Computed values

r²SCAN predicts that tetragonal TiZr4YGe4 (P4/m, no. 83) has a c33 of 183.0 GPa, a c44 of 86.20 GPa, a Voigt-Reuss-Hill Poisson ratio ν_VRH of 0.242, a polycrystalline longitudinal sound velocity of 5.670 km s⁻¹, a S-wave velocity of the polycrystalline material of 3.309 km s⁻¹ and a Debye temperature from elastic constants of 404.9 K. GGA-PBEsol gives rhombohedral CdNaBr3 (R-3, no. 148) a c33 of 31.20 GPa, a c44 of 7.97 GPa, a Voigt-Reuss-Hill Poisson ratio ν_VRH of 0.356, a polycrystalline longitudinal sound velocity of 2.841 km s⁻¹, a S-wave velocity of the polycrystalline material of 1.342 km s⁻¹ and a Debye temperature from elastic constants of 146.9 K. r²SCAN gives tetragonal AgMo4 (I4/m, no. 87) a c33 of 341.6 GPa, a c44 of 72.04 GPa, a Voigt-Reuss-Hill Poisson ratio ν_VRH of 0.372, a polycrystalline longitudinal sound velocity of 5.483 km s⁻¹, a S-wave velocity of the polycrystalline material of 2.477 km s⁻¹ and a Debye temperature from elastic constants of 330.1 K. GGA-PBEsol predicts that tetragonal GaIr2LaSi (I4mm, no. 107) has a c33 of 216.4 GPa, a c44 of 89.16 GPa, a Voigt-Reuss-Hill Poisson ratio ν_VRH of 0.257, a polycrystalline longitudinal sound velocity of 4.784 km s⁻¹, a S-wave velocity of the polycrystalline material of 2.735 km s⁻¹ and a Debye temperature from elastic constants of 346.4 K.